formula & space group & theory & E$_f$ [eV/atom] \\
\hline
ZnMoN2 & P63mc & r²SCAN+rVV10 & -0.49 \\
CoNi$_2$ & Cmcm & r²SCAN & 0.00 \\
K2PdP2 & Cmcm & r²SCAN+rVV10 & -0.62 \\
LiCd$_3$ & Pm-3m & LDA & -0.19 \\
NaGdTi₂O₆ & Cmc2₁, No. 36 & r²SCAN & -3.28 \\
Si$_{28}$B$_4$C$_{31}$ & P-43m & r²SCAN & -0.23 \\
Mg$_2$Si$_5$O$_{12}$ & P2/c & r²SCAN & -3.00 \\
TlTaO$_3$ & Pm-3m & r²SCANh & -2.38 \\
Mg3Zn(O2)4 & R-3 & r²SCAN & -1.62 \\
Rb$_2$SnCl$_2$F$_2$ & Pnma & r²SCAN+rVV10 & -2.35 \\
ThMn$_3$CoP$_{12}$ & R-3 & r²SCAN & -0.55 \\
Mg$_2$TaCu$_3$As$_4$ & P-42m & HSEsol & -0.37 \\